First-principles data

crystal & symmetry & case & theory & remark & result \\
\hline
LaYTi2O6 & P4/mmm & at a pressure of 9 GPa & RPBE & - & density of states within about 0.2 eV of the Fermi level 0.383 states/eV per atom \\
VSn2Se6 & P-3m1 & - & rev-vdW-DF2 & - & density of states within about 0.2 eV of the Fermi level 0.396 states/eV per atom; spin polarisation near the Fermi level 67.82 %; largest spin moment on one atom 1.418 μB \\
SbTaP2I2 & P-6m2 & at 1.5 GPa & DFT-LDA & - & density of states within about 0.2 eV of the Fermi level 0.405 states/eV per atom \\
ordered Ta0.25Nb0.75As0.5P0.5 & Cm & +1.6% [100] uniaxial strain & DFT (PBEsol) & doubtful & density of states within about 0.2 eV of the Fermi level 0.167 states/eV per atom \\